Task: estimate the TASK result for Fe on Ga's site near the interface of amorphous Al2O3 on amorphous InGa3Zn2O8 (0.4 Å into the amorphous InGa3Zn2O8 from interface 1, at a site bonded to 4 O) (remark: one site in one model; one charge is only metastable; the glass itself may hold the carrier).
Answer: defect level (0/-1) above EV of a-InGa₃Zn₂O₈ 3.16 eV